Simulation summary

- Ca₂MnTa₂O₈ (C2/c): HSE06 calculated minimum direct band gap 4.45 eV, bandgap calculated with spin–orbit coupling (SOC) 4.39 eV
- LiTlThS₃ (Cmcm): r2SCAN+rVV10 shifted to the HSE06 gap na(589 nm) 2.71, RI at 589 nm (along b) 2.57, RI at 589 nm (along c) 2.59
- Sc₃IrO₆ (R3̄): r²SCAN modulus of elasticity in shear 64.3 GPa, elastic modulus 174 GPa, Poisson's coefficient ν 0.35, density 5.99 g/cm³, hydrostatic bulk modulus 197 GPa, universal anisotropy 0.16
- AuZr₂O₂ (I4/mmm): r²SCAN unscreened free-electron (Drude) plasma energy 4.10 eV, minimum unscreened ħω_p over polarizations 2.51 eV, position of the lowest plasmon resonance 2.67 eV, width Δ(ħω) of the transparency band above the plasmon 0.00 eV, negative of the ratio of the real to the imaginary part of the permittivity at 633 nm 0.57, total solar absorptance of an opaque surface 49 %
- La₂Pd₃AuSn₄ (P4̄m2): r²SCAN ρλ along the worst axis 19.9 ×10⁻¹⁶ Ω m²
- Sc₅Zr₃ (Cmmm): r²SCAN volume-normalised absorption cross-section of a small spherical particle in water over 400–700 nm 19 μm²/μm³, volume-normalised absorption cross-section of a small spherical particle in water over 700–1350 nm 5.6 μm²/μm³
- Y₂TeS (R3m): r2SCAN+rVV10 ΔHf -1.97 eV atom⁻¹
- ScPdCuSi2 (I-4m2): r²SCAN electric field gradient Vzz at Si 0.30 ×10²¹ V/m², electric field gradient asymmetry η at the silicon nucleus 0.94
- CuAu₅Zn₈ (I4̄): r²SCAN bare plasma frequency ωpl 5.67 eV, square root of the mean-square Fermi velocity 8.25 ×10⁵ m/s, λ × ρ0 13.6 ×10⁻¹⁶ Ω m², ωp,min 5.44 eV, maximum Drude plasma frequency 6.10 eV, electrical resistivity times electron mean free path (ρ·λ) for transport along the best axis 11.6 ×10⁻¹⁶ Ω m²
- Y₂Rh₆Si (Fm3̄m): r²SCAN electric field gradient Vzz at Y 0.00 ×10²¹ V/m², electric field gradient Vzz at Rh -3.08 ×10²¹ V/m², electric field gradient asymmetry η at the rhodium nucleus 0.00, electric field gradient Vzz at Si 0.00 ×10²¹ V/m²
- Co14NiPd (Amm2): r²SCAN Pd quadrupolar coupling constant CQ (absolute value) 22.9 MHz, highest NQR transition frequency for Pd 6.80 MHz
- Pu₃Ga₄Al₇ (C2/m): r²SCAN PDOS(EF) of plutonium 6d orbitals per eV per atom of Pu 0.31, PDOS(EF) of plutonium 5f orbitals per eV per atom of Pu 1.68, PDOS(EF) of gallium 4s orbitals per eV per atom of Ga 0.024, PDOS(EF) of gallium 4p orbitals per eV per atom of Ga 0.10, PDOS(EF) of aluminum 3p orbitals per eV per atom of Al 0.12